DFT results

r2SCAN run on Ti9O2N4 in P-3c1, (11-23) slab (remark: on (11−23), next to Ti) finished: final-state energy for H2 dissociation onto adjacent sites (r2SCAN) = -2.02 eV
r2SCAN run on IrInSn in F-43m, (110) slab (remark: on (110), next to Ir) finished: final-state energy for H2 dissociation onto adjacent sites (r2SCAN) = -0.80 eV
r2SCAN run on ScHf5N3 in C2/m, (10-1) slab (remark: on (10−1), next to Hf and Sc) finished: final-state energy for H2 dissociation onto adjacent sites (r2SCAN) = -2.43 eV
r2SCAN run on FePt2Zn in I4/mmm, (112) surface (remark: on (112), next to Pt) finished: final-state energy for H2 dissociation onto adjacent sites (r2SCAN) = -0.67 eV
r2SCAN run on RbMoO3 in Pm-3m, (211) slab (remark: on (211), next to Mo, O and Rb) finished: final-state energy for H2 dissociation onto adjacent sites (r2SCAN) = 0.38 eV
r2SCAN run on Ca7Nb2O12 in R32, (01-12) slab (remark: on (01−12), next to Ca and O) finished: final-state energy for H2 dissociation onto adjacent sites (r2SCAN) = -0.45 eV
r2SCAN run on RhPdIn2 in Fm-3m, (110) slab (remark: on (110), next to Pd and Rh) finished: final-state energy for H2 dissociation onto adjacent sites (r2SCAN) = -0.32 eV
r2SCAN run on Ho3Ga8 in Immm, (114) slab (remark: on (114), next to Ga and Ho) finished: final-state energy for H2 dissociation onto adjacent sites (r2SCAN) = -0.27 eV
r2SCAN run on Li2NiZnSb2 in I-42d, (101) surface (remark: on the first side of (101), next to Li and Ni) finished: final-state energy for H2 dissociation onto adjacent sites (r2SCAN) = -0.57 eV
r2SCAN run on LaRhGe2 in Cmcm, (131) surface (remark: on (131), next to La and Rh) finished: final-state energy for H2 dissociation onto adjacent sites (r2SCAN) = -0.36 eV
r2SCAN run on Mg2RhAuSb2 in I-42d, (112) surface (remark: on the Mg side of (112), next to Mg and Rh) finished: final-state energy for H2 dissociation onto adjacent sites (r2SCAN) = -1.06 eV
r2SCAN run on TaGaSi in Cmcm, (010) surface (remark: on (010), next to Si and Ta) finished: final-state energy for H2 dissociation onto adjacent sites (r2SCAN) = 0.05 eV
r2SCAN run on NiCu11Ge3Sb in P2_1/m, (001) slab (remark: on the NiCuGeSb side of (001), next to Cu and Ni) finished: final-state energy for H2 dissociation onto adjacent sites (r2SCAN) = -0.86 eV
r2SCAN run on WGaB in Cmcm, (010) surface (remark: on (010), next to Ga) finished: final-state energy for H2 dissociation onto adjacent sites (r2SCAN) = -1.04 eV
r2SCAN run on BaTiN2 in Pbca, (001) slab (remark: on (001), next to N and Ti) finished: final-state energy for H2 dissociation onto adjacent sites (r2SCAN) = -1.91 eV
r2SCAN run on NaHf2Ta4Bi2 in I4/mmm, (001) slab (remark: on (001), next to Hf and Ta) finished: final-state energy for H2 dissociation onto adjacent sites (r2SCAN) = 0.06 eV